Simulation summary

Crystal  Space group  Functional  Enthalpy of formation [eV atom⁻¹]
NiCu2  Fm-3m  DFT (r2SCAN)  0.5